DFT results

Q: What does HSE06 hybrid DFT give for Ge incorporated on the N sublattice in GaN (charge +2, spin 3/2, about C3v symmetry, nucleus: Ga with 3 N at 1.90 Å and 1 Ge at 2.41 Å, 2.41 Å from the atom with the most spin) (remark: the isotropic part lacks core polarization)?
A: The ⁶⁹Ga principal hyperfine coupling constant (smallest in magnitude) is -29.4 MHz, the intermediate-magnitude principal value of the ⁶⁹Ga hyperfine tensor is -75.2 MHz and the largest-magnitude principal value of the ⁶⁹Ga hyperfine tensor is -75.2 MHz.

Q: What does HSE06 hybrid DFT give for a vacancy of Ga next to a vacancy of O in β-Ga2O3 (C2/m) (charge 0, spin 1/2, on the Ga site with 4 O at a mean 1.84 Å and the O site with 3 Ga at a mean 1.91 Å, about Cs symmetry, nucleus: Ga with 4 O at 1.82 to 1.87 Å, 4.29 Å from the atom with the most spin) (remark: the isotropic part lacks core polarization)?
A: The ⁶⁹Ga principal hyperfine coupling constant (smallest in magnitude) is -3.15 MHz, the intermediate-magnitude principal value of the ⁶⁹Ga hyperfine tensor is -4.30 MHz and the largest-magnitude principal value of the ⁶⁹Ga hyperfine tensor is -4.33 MHz.